- TiN(111), with a full layer of O in the places of the next N, after adsorbing 3.2 F per nm², 0.93 nm² cell: r2SCAN+rVV10 (remark: a rebuilt layer, which a real surface needn't reach; from a provisional projection) arithmetic mean of the F-Ti ICOHP over added F atoms bonded to 1 Ti -6.41 eV, ⟨ICOBI⟩(F–Ti), added F, CN_Ti = 1 0.93